First-principles data

With HISS, we obtain for an O monovacancy near the interface of Al₂O₃-capped, In-terminated InP(001) (5.8 Å into the amorphous Al2O3 from interface 1, the upper cation-terminated (001) face of InP against Al2O3, at a site bonded to 3 Al) (remark: one site in one model; one charge is only metastable; the same calculation in HSE06 missed its lab check) an E(+1/0) − EV, with EV of InP of 2.12 eV.